hybrid DFT (HSE06) predicts that interstitial O near the interface of amorphous ZrO2 on amorphous Al2O3 (5.3 Å into the amorphous ZrO2 from interface 1, bonded to 3 Zr at charge +2, bonded to 3 Zr at charge -2) (remark: one site in one model; a metastable level; the glass itself may hold the carrier; its depth differs with its charge; this method missed its lab check) has a defect level (+1/0) above EV of a-ZrO2 of 0.47 eV, a separation between the amorphous ZrO2 conduction-band edge and the +1/0 trap level, EC − Et of 4.59 eV, a defect level (+1/0) above EV of a-Al2O3 of 0.49 eV and a separation between the amorphous Al2O3 conduction-band edge and the +1/0 trap level, EC − Et of 4.94 eV.